Calculated properties

ωB97M-V//ωB97X-D3(BJ) run on gas-phase reaction Al(CH3)3 + Si(OH)3(Si(OH)3) → Al(Si(OH)3)(CH3)2 + Si(OH)3(CH3), second reactant: a molecular model of an oxygen vacancy, which is an Si-Si bond; surface modeled: silica (remark: not checked against measurements; the pair has a much lower bound form, so the molecule may stay on the site instead) finished: H(products) − H(reactants) at 298 K = -6.8 kJ mol⁻¹, free enthalpy of reaction ΔrG at 100 °C and 1 bar = -21.0 kJ mol⁻¹, free enthalpy of reaction ΔrG at 200 °C and 1 bar = -24.7 kJ mol⁻¹, free enthalpy of reaction ΔrG at 300 °C and 1 bar = -28.3 kJ mol⁻¹, free enthalpy of reaction ΔrG at 400 °C and 1 bar = -31.9 kJ mol⁻¹
optB88-vdW//rev-vdW-DF2 run on Si2* → 2 Si* on Al/Ir-terminated IrAl(110) (remark: the same calculation in rev-vdW-DF2 missed its lab check; the saddle is mainly another motion than the bond's breaking) finished: forward activation barrier from the adsorbed reactant = 0.05 eV
B2GP-PLYP-D3(BJ)//ωB97X-D3(BJ) run on formation of the ReOF2⁺/O⁻ ion pair in electron collisions with free ReO2F2 molecules (remark: not checked against measurements; a ground state's spin is unsure) finished: thermodynamic energy threshold E_thr at 0 K = 14.16 eV
r²SCAN+rVV10 run on Si(111) terminated with one H per outermost Si atom, etch step (*Si)SiF3 + H2O2(g) → *Si(OH) + SiF3(OH)(g) (H2O2 breaking the last Si-Si back bond; once the site has reacted with 2 HF), periodic surface cell, 1.15 nm² in area finished: Si-O distance at the transition state (a bond that the reaction forms, shorter of two) = 2.86 Å, Si-O distance at the transition state (a bond that the reaction forms, longer of two) = 3.03 Å, O-O distance at the transition state, a bond that the reaction breaks = 1.70 Å, Si-Si distance at the transition state, a bond that the reaction breaks = 2.60 Å, minimum possible magnitude of the TS imaginary frequency = 590 1/cm
DFT-HSE06 run on near-interface dangling-bond defect on a Si atom bonded to three O atoms, in SiO2 on the polar (0001)/(000-1) surfaces of 4H-SiC, d = 4.6 Å into a-SiO2 from interface 1, 4H-SiC(0001) Si face / a-SiO2 (remark: one site in one model; this method missed its lab check) finished: +1/0 trap level above the valence band edge of 4H-SiC = 2.06 eV, EC − ε(+1/0) of 4H-SiC = 1.07 eV, thermodynamic transition level ε(+1/0) relative to the valence band maximum of amorphous SiO2 = 4.41 eV, depth of the (+1/0) defect level below the conduction band edge of amorphous SiO2 = 3.06 eV, 0/-1 trap level above the valence band edge of 4H-SiC = 3.11 eV, EC − ε(0/-1) of 4H-SiC = 0.03 eV
r²SCAN-D4//ωB97X-D3(BJ) run on dissociative (e,2e) ionization of gas-phase RuBr(CO)3 to CO⁺ and neutral RuBr(CO)2 (remark: not checked against measurements) finished: thermodynamic energy threshold E_thr at 0 K = 15.18 eV
DFT (LDA) run on polar orthorhombic (Pca21) Hf0.5Zr0.5O2 with Tb on 12.5% of the cation sites and compensating vacancies on 3.12% of the O sites, stress-free, one quasi-random Hf14Zr14Tb4O62 cell finished: mean static dielectric constant at fixed strain = 24.8, static k value along the long a-axis at fixed strain = 21.0, clamped static relative permittivity along b = 25.0, static relative permittivity εr along the polar c-axis at constant strain = 28.3
DFT-PBEsol run on Ge(100)-(2×1) surface made up of H–Ge–Ge–OH dimers with all OH groups on one side of the row, band of the skeletal bend at N bonded to two C and Hf (mixed with the skeletal bend at Hf bonded to three N and O; rock of CH3 bonded to C; 2 modes per cell) at the reacting site after the step O-H* + Hf(NEtMe)4 → O-Hf(NEtMe)3* + HNEtMe, computational cell 1.3 nm² in area (remark: not checked against measurements; the product may have lower forms; rough, from few k-points) finished: infrared intensity per cell, sum of the two in-plane polarizations = 47 km/mol
rev-vdW-DF2 run on CH3CHCH2(ads) → CH3CHCH(ads) + H(ads) on RhAl(110) with mixed Al/Rh termination (remark: not checked against measurements) finished: surface reaction energy ΔE, each adsorbate in its own cell = 0.16 eV
harmonic transition-state theory on rev-vdW-DF2 run on surface reaction CH3NH_ads → CH2NH_ads + H_ads on single-crystal Mo(321) (remark: this method missed its lab check on barriers) finished: log10 of the rate constant of the forward reaction in s⁻¹ at 200 °C = 8.5, log10 of the rate constant of the forward reaction in s⁻¹ at 300 °C = 9.2, log10 of the rate constant of the forward reaction in s⁻¹ at 400 °C = 9.7, log10 of the reverse rate constant in s⁻¹ at 300 °C, per site at unit coverages = 6.4
LAK on r²SCAN geometries run on amorphous In-Ga-Zn oxide (In:Ga:Zn = 3:2:1), Ga atom (bonded to 4 O; 2.63 Å from the defect) at interstitial H (charge +1; as a hydroxyl; nearest metals In at 2.4 Å, In at 2.6 Å, Ga at 2.6 Å, Ga at 2.6 Å and Zn at 2.7 Å) (remark: such values missed their lab check; a learned potential made the glass) finished: NQCC C_Q for Ga-71 = -16.3 MHz
HSE06 on r²SCAN geometries run on amorphous mixed oxide of indium, gallium and zinc in the atomic proportions 5:1:3, O atom (bonded to 3 In and 1 Zn; 3.33 Å from the defect) at an O vacancy (charge +2; the missing O was bonded to 2 In and 1 Zn; nearest metals Zn at 2.2 Å, In at 2.3 Å, In at 2.7 Å, Zn at 3.2 Å and In at 3.3 Å) (remark: such values missed their lab check; a learned potential made the glass) finished: oxygen-17 quadrupolar coupling C_Q = 3.51 MHz
DFT-r2SCAN run on vacant O site near the boundary between non-crystalline Al2O3 and non-crystalline InGaZnO4, at a depth of 5.1 Å in amorphous Al2O3 from interface 2 (remark: one site in one model; one charge is only metastable; includes a wider rearrangement of the stack; a lower structure may be missing; the same calculation in HSE06 missed its lab check) finished: thermodynamic transition level ε(+2/+1) relative to the valence band maximum of amorphous InGaZnO4 = 4.04 eV, thermodynamic transition level ε(+2/0) relative to the valence band maximum of amorphous InGaZnO4 = 3.17 eV
DFT-PBEsol run on OsPTi (P-62m), relaxed using the r2SCAN functional finished: areal ballistic conductance for transport normal to the (0001) plane = 0.767 ×10¹⁵ S/m², areal ballistic conductance for transport normal to the (10-10) plane = 0.321 ×10¹⁵ S/m², areal ballistic conductance for transport normal to the (11-20) plane = 0.314 ×10¹⁵ S/m², areal ballistic conductance for transport normal to the (10-11) plane = 0.659 ×10¹⁵ S/m²
LAK run on interstitial O in a stack of monoclinic HfO2(010) between W(110) electrodes with 5.6 more O per nm², interface 1, 1.5 Å from the electrode's surface plane, 9.4×10¹³ /cm² (remark: one site in one model) finished: number of electrons transferred from the defect to the electrode (Bader) = -1.06, Bader effective charge of the O atom (negative = electrons gained) = -1.26 e
PBEsol on HSE06 geometries run on α-quartz SiO2 (P3221), B on Si's site next to Ge on Si's site, charge +1, spin 1, about C1 symmetry, nucleus: B with 4 O at 1.41 to 1.46 Å, part of the defect, 1.46 Å from the atom with the most spin (remark: HSE06, which gave the structure, may spread the hole too far) finished: isotropic ¹¹B hyperfine coupling constant = -12.3 MHz, ¹¹B anisotropic hyperfine constant b (A∥ = a + 2b) = 1.05 MHz, CQ(¹¹B) = -0.52 MHz, site spin magnetisation (Voronoi-cell integration) = -0.020 electrons